Calculated properties

DFT (PBEsol) predicts that MgLaPd(101̄0) surface [#189] (6.6 Å film) has a theoretical E_gap of 0.00 eV. hybrid DFT (HSE06) predicts that Al₄N₂PSb [#8] has a theoretical E_gap of 0.00 eV. DFT (LDA) predicts that the (100) surface of Ag3Cu4 [I4/mmm] (4.2 Å film) has a theoretical E_gap of 0.00 eV. HISS gives AcHO₂ [#4] a theoretical E_gap of 5.72 eV. HISS gives K₂NaNbSe₄(001) surface [#121] (10.9 Å film) a theoretical E_gap of 2.57 eV. DFT (PBEsol) gives the (010) surface of CoCu2Al [C2/m] (8.1 Å film) a theoretical E_gap of 0.00 eV. DFT (PBEsol) gives Heusler TaRu2Al [Fm-3m] a theoretical E_gap of 0.00 eV. GW (G0W0@r2SCAN) predicts that Ga8Te5SeS2 [Pm] has a theoretical E_gap of 1.46 eV. DFT (LDA) predicts that Mg2Sn2GeO8 [C2/m] has a theoretical E_gap of 2.17 eV. HISS gives Y₆RhZn₅(010) surface [#65] (7.4 Å film) a theoretical E_gap of 0.00 eV. optB88-vdW gives Pd₅Ag [#123] a theoretical E_gap of 0.00 eV. HISS predicts that TaAlB [#63] has a theoretical E_gap of 0.00 eV. hybrid DFT (HSE06) predicts that Hf2SnSiO8 [Imm2] has a theoretical E_gap of 4.34 eV. DFT (LDA) gives ZrIr(001) surface [#63] (8.6 Å film) a theoretical E_gap of 0.00 eV. BEEF-vdW gives the (001) surface of NiSb2 [Pa-3] (6.2 Å film) a theoretical E_gap of 0.00 eV. hybrid DFT (HSE06) predicts that In₅As₂P₂Sb [#1] has a theoretical E_gap of 0.68 eV. r2SCAN+rVV10 predicts that a freestanding sheet of InSbGeTe₄ [#160] (2 layers) (remark: doubtful: the gap is so narrow that the bands may be crossed or inverted) has a theoretical E_gap of 0.11 eV. optB88-vdW predicts that the (001) surface of Ti4C2O [C2/m] (13.9 Å film) has a theoretical E_gap of 0.00 eV. hybrid DFT (HSE06) predicts that PtZn₃(100) surface [#139] (3.7 Å film) has a theoretical E_gap of 0.00 eV. hybrid DFT (HSE06) predicts that the (10-10) surface of Mg4Pd2Ag3 [P-3m1] (3.9 Å film) has a theoretical E_gap of 0.00 eV. HSEsol gives the (100) surface of Pt2Cu5Ge [Pbam] (5.2 Å film) a theoretical E_gap of 0.00 eV. TM predicts that Mg₅In(100) surface [#38] (9.7 Å film) has a theoretical E_gap of 0.00 eV. hybrid DFT (HSE06) predicts that Pt₄Ag [#166] has a theoretical E_gap of 0.00 eV. optPBE-vdW predicts that the (100) surface of LaPt2Ge [Pnma] (11.4 Å film) has a theoretical E_gap of 0.00 eV.